A C atom (bonded to 2 H, and to 3 Ru of the surface) of intact adsorbed CH2 on clean (0001) surface of ruthenium (θ = 0.99 nm⁻²) was studied in r2SCAN ΔSCF on r2SCAN+rVV10 geometries (remark: not checked against measurements), where its C 1s chemical shift from carbon bonded to 4 H in the free CH4 molecule, vacuum-referenced by adding the adsorbate-free surface's work function equals -2.30 eV, its initial-state C 1s CLS vs C bonded to 4 H in CH4(g), after adding Φ of the adsorbate-free surface equals 2.52 eV and its relaxation contribution to the C 1s chemical shift relative to C bonded to 4 H in the free CH4 molecule, after addition of the adsorbate-free substrate's work function equals -4.82 eV.
the H-transfer step from adsorbed HCOOH to the Mo(111) surface, HCOOH* → COOH* + H* was studied in RPBE//rev-vdW-DF2, where its Ea from the adsorbed reactant equals 0.40 eV and its Ea,app (from the gas-phase reactant) equals -0.50 eV.